Simulation summary

When Ca substituting for Al adjacent to H in an interstitial position in w-aluminum nitride (charge +1, spin 1/2, about C1 symmetry, nucleus: N with 4 Al at 1.85 to 1.90 Å, 2.82 Å from the atom with the most spin) is calculated with DD-PBE0 on HSE06 geometries, the a_iso(¹⁴N) is 3.15 MHz, the nitrogen-14 anisotropic hyperfine parameter (A∥ − a)/2 is 3.24 MHz, the C_Q(¹⁴N) is 0.15 MHz and the atomic spin population (Voronoi partitioning) is 0.056 electrons.